Q: What does ωB97M-V//ωB97X-D3(BJ) give for the gas-phase dissociation InCl2(dmae)⁺ (rearranged) → InCl2 + dmae⁺ (rearranged) (dmae: 2-dimethylaminoethoxo) (remark: not checked against measurements)?
A: The 0 K dissociation energy is 0.10 eV.

Task: estimate the ωB97M-V//ωB97X-D3(BJ) result for the gas-phase dissociation BBr3(NHMe2)⁻ (in loosely held pieces) → BBr2(NHMe2)⁻ + Br (remark: not checked against measurements).
Answer: 0 K dissociation energy 4.07 eV

Task: estimate the ωB97M-V//ωB97X-D3(BJ) result for the gas-phase dissociation CrO2(OH)(OiPr)⁺ → CrO2(OiPr) + OH⁺ (remark: not checked against measurements; the double hybrid and the other functionals disagree; the ion is at best metastable).
Answer: 0 K dissociation energy 6.31 eV

Q: What does ωB97M-V//ωB97X-D3(BJ) give for the gas-phase dissociation Si(OMe)3(Me-amd)⁺ → Si(OMe)2(Me-amd)⁺ + OCH3 (Me-amd: N,N'-dimethylacetamidinato) (remark: not checked against measurements)?
A: The 0 K dissociation energy is 1.40 eV.

Task: estimate the ωB97M-V//ωB97X-D3(BJ) result for the gas-phase dissociation La(OH)(OEt)2⁻ → La(OEt)2 + OH⁻ (remark: not checked against measurements).
Answer: 0 K dissociation energy 3.82 eV

Q: What does ωB97M-V//ωB97X-D3(BJ) give for cleavage of free La(NCO)3⁺ into La(NCO)2 and NCO with the charge remaining on La(NCO)2 (remark: not checked against measurements)?
A: The 0 K dissociation energy is 1.23 eV.

Task: estimate the ωB97M-V//ωB97X-D3(BJ) result for the gas-phase dissociation CrCpF⁻ → CrCp⁻ + F (remark: not checked against measurements).
Answer: 0 K dissociation energy 5.69 eV

Task: estimate the ωB97M-V//ωB97X-D3(BJ) result for the gas-phase dissociation Cr(CO)4(CNMe)⁻ → Cr(CO)3(CNMe)⁻ + CO (CNMe: methyl isocyanide) (remark: not checked against measurements).
Answer: 0 K dissociation energy 1.78 eV